Calculated properties

Q: What does r2SCAN give for the (0001) twin–matrix interface in WC-type WC (remark: not checked against measurements)?
A: The work of separation is 9.18 J/m².

Q: What does optB88-vdW//rev-vdW-DF2 give for the reaction CH3C* → CH3* + C* on N/Ti-terminated TiN(100) (remark: the same calculation in rev-vdW-DF2 missed its lab check)?
A: The activation barrier from the adsorbed reactant is 1.58 eV.